{"formula": "hexagonal Sc2H3P3O9", "sg": "No. 176", "case": "-1.5% biaxial strain in the (0001) plane", "xc": "DFT (PBE)", "strain along the (0001) plane normal [%]": 0.329}